Simulation summary

Crystal, Symmetry, System, Method, Remark, Result
Mo, Im-3m, La on Mo's site at the top of the slip by 1/2[1-11] on (110), RPBE on r2SCAN geometries, not checked against measurements; the reference site may not be converged, "segregation energy (on the site nearest the fault plane, negative if bound) -1.200 eV"
elemental ruthenium (Ru), "Fm-3m, no. 225", interstitial N atom at a coherent twin interface on the (111) plane, DFT (r2SCAN), not checked against measurements, "segregation energy (on the lowest site in the fault, negative if bound) 0.888 eV; segregation energy (on the lowest site near the fault, negative if bound) 0.053 eV"
titanium(III) nitride (TiN), "Fm-3m, no. 225", Ti-site V at the energy barrier top for 1/2[1-10] shear on (110), RPBE on r2SCAN geometries, not checked against measurements; this method finds another magnetic state, "segregation energy (on the site nearest the fault plane, negative if bound) -0.238 eV"
zinc telluride (ZnTe), "F-43m, no. 216", "substitutional Sc solute on the Zn site at a coherent (111) twin boundary, rotational twin, charge state +1", DFT (r2SCAN), not checked against measurements, "segregation energy (on the site nearest the fault plane, negative if bound, from the side of the polar fault on which the guest's energy is lower) -0.026 eV; segregation energy (on the lowest site near the fault, negative if bound, from the side of the polar fault on which the guest's energy is lower) -0.030 eV"
O in place of one Ni atom 1.7 Å below the Ni/Si-terminated NiSi(111) surface, -, "axes b < a < c, O relaxes off the site", RPBE on rescaled rev-vdW-DF2 geometries, "the same calculation in rev-vdW-DF2 missed its lab check on pure metals; metastable, as the impurity lies lower away from the site; reference state: a whole plane shifted sideways, so it may depend on the slab's size", "segregation energy (from the like site 4.0 Å deep, negative if this site is favored) -1.17 eV"
scandium trialuminide (Al3Sc), "Pm-3m, no. 221", substitutional Zr solute on the Sc site at a coherent (111) twin boundary, RPBE on r2SCAN geometries, not checked against measurements; the reference site may not be converged, "segregation energy (on the site nearest the fault plane, negative if bound) 0.072 eV; segregation energy (on the lowest site near the fault, negative if bound) 0.036 eV"
Ge in place of one Co atom 3.0 Å below the Co/Si-terminated CoSi(100) surface, -, -, BEEF-vdW on rescaled rev-vdW-DF2 geometries, "the same calculation in rev-vdW-DF2 missed its lab check on pure metals; metastable, as a structure with a displaced host atom lies over 1 eV lower", "segregation energy (from the like site 4.3 Å deep, negative if this site is favored) -0.57 eV"
Br occupying a single Si vacancy 2.6 Å below the MnP-type RhSi(011) surface with Si termination, -, axes chosen so that b < a < c, r2SCAN+rVV10 on rescaled rev-vdW-DF2 geometries, "the same calculation in rev-vdW-DF2 missed its lab check on pure metals; reference state: a whole plane shifted sideways, so it may depend on the slab's size", "segregation energy (from the like site 4.2 Å deep, negative if this site is favored) 0.71 eV"
columbium (Nb), "Im-3m, no. 229", "substitutional Sn solute on the Nb site at a coherent (112) twin boundary, after shear displacement parallel to the boundary plane, starting from the ideal structure", PBEsol on r2SCAN geometries, not checked against measurements; the reference site may not be converged, "segregation energy (on the site nearest the fault plane, negative if bound) -0.055 eV"
Au, Fm-3m, Ta on Au's site at the coherent twin boundary on (111), RPBE on r2SCAN geometries, not checked against measurements, "segregation energy (on the site nearest the fault plane, negative if bound) 0.064 eV; segregation energy (on the lowest site near the fault, negative if bound) 0.013 eV"
carborundum (SiC), "P63mc, no. 186", "V substituting for Si at the (0001) single Shockley-type stacking fault, (4,2) in Zhdanov notation,, 6H polytype, Zhdanov stacking sequence running towards the silicon face, in the +1 charge state", HSE06 on r2SCAN geometries, not checked against measurements, "segregation energy (on the site nearest the fault plane, negative if bound, from the side of the polar fault on which the guest's energy is lower) 0.030 eV; segregation energy (on the lowest site near the fault, negative if bound, from the side of the polar fault on which the guest's energy is lower) 0.001 eV"
IrAl, "Pm-3m, no. 221", "Si_Ir at the (110) APB, R = 1/2[1-11], after in-plane sliding away from the ideal structure", DFT (r2SCAN), not checked against measurements, "segregation energy (on the site nearest the fault plane, negative if bound) -1.266 eV"
rhenium (Re), "P63/mmc, no. 194", selenium on a rhenium site at an I2-type (0001) stacking fault, RPBE on r2SCAN geometries, not checked against measurements; the reference site may not be converged, "segregation energy (on the site nearest the fault plane, negative if bound) 0.200 eV; segregation energy (on the lowest site near the fault, negative if bound) -0.074 eV"
ZnO, P63mc, "Ag on Zn's site at the I2 stacking fault on (0001), charge -1", DFT (r2SCAN), not checked against measurements, "segregation energy (on the site nearest the fault plane, negative if bound, from the side of the polar fault on which the guest's energy is lower) -0.006 eV; segregation energy (on the lowest site near the fault, negative if bound, from the side of the polar fault on which the guest's energy is lower) -0.011 eV"
Pt, Fm-3m, Sn on Pt's site at the coherent twin boundary on (111), DFT (r2SCAN), not checked against measurements, "segregation energy (on the site nearest the fault plane, negative if bound) -0.053 eV; segregation energy (on the lowest site near the fault, negative if bound) -0.062 eV"
GaSb, F-43m, "B on Ga's site at the antiphase boundary on (110), charge 0", PBEsol on rescaled r2SCAN geometries (VASP), not checked against measurements, "segregation energy (on the site nearest the fault plane, negative if bound) -0.194 eV"